First-principles data

With r²SCAN, we obtain for a (001) slab of BiPdMg4 (roughly 10 angstroms thick, using the ordered phase's crystallographic axes) a density of states within about 0.2 eV of the Fermi level of 0.301 states/eV per atom.

With vdW-DF3-opt2, we obtain for a (100) film of HfPd2Cu (about 8 Å thick ({110} on the underlying tetragonal axes), with Ni for the outermost Cu) a density of states within about 0.2 eV of the Fermi level of 0.768 states/eV per atom.

With HSE, we obtain for the (010) surface of AgLaCaTe3 in #11 (film thickness 4.3 Å) a theoretical smallest direct gap of 2.553 eV.

Calculations on Te_{S} (next to 3 Co and 1 S) in CuCo3S8 in #148 (site fraction 1/16) with MS-B86bl yield a density of states within about 0.4 eV of the Fermi level of 0.548 states/eV per atom.

Calculations on In_{Zn} in WZnCd2O6 in #14 (site fraction 1/4) with r2SCAN+D3(BJ)-ATM yield a substitution energy of 0.70 eV.

With GGA-PBEsol, we obtain for Ni5Co2Fe5 in #12 a net magnetic moment of 1.60 μB per atom.

With HSEsol, we obtain for a (110) slab of AlCo2Ru (roughly 8 Å in thickness, outermost Al sites occupied by Ga) (remark: doubtful) a work function of 4.87 eV.

With WC, we obtain for V_{O}[0] (next to 2 Al, 1 Cu and 1 In) in AlInCu2O4 in #51 (vs. pure elements, 32 atoms/cell) (remark: doubtful: it includes the strain energy of another functional's geometry) a formation energy of 3.89 eV.

With r²SCAN, we obtain for LaIrSbO6 in P312 a largest spin moment on one atom of 0.539 μB.

With GGA-PBEsol, we obtain for Cu2Pt7Ca3 in #12 a density of states within about 0.4 eV of the Fermi level of 0.555 states/eV per atom.

With rVV10, we obtain for Hf2TaNbC4 in I4/mmm a density of states within about 0.4 eV of the Fermi level of 0.280 states/eV per atom.

Calculations on Ga_{Ru} in RuB2 in #59 (site fraction 1/8) with HSE yield a density of states within about 0.4 eV of the Fermi level of 0.166 states/eV per atom.

Calculations on Ag5PdBa6 in #65 with GGA-PBEsol yield a lowest optical phonon at the zone centre (negative if imaginary) of 27.77 cm⁻¹.

With GGA-PBEsol, we obtain for Se_{As} in CrAs2 in #34 (site fraction 1/24) (remark: doubtful) a net spin moment of the cell of 0.318 μB and a largest spin moment on one atom of 2.155 μB.

With HSE, we obtain for Ni substituting for Ge in chalcopyrite ZnGeAs2 in I-42d (1 in 8) (remark: doubtful: it includes the strain energy of another functional's geometry) a substitution energy of 1.75 eV.

With PBEsol+D3(BJ), we obtain for V_{Zn}[0] (site 4 of 4) in Zn4Cd2S5Se in #8 (vs. pure elements, 36 atoms/cell) (remark: doubtful: it includes the strain energy of another functional's geometry) a formation energy of 3.49 eV.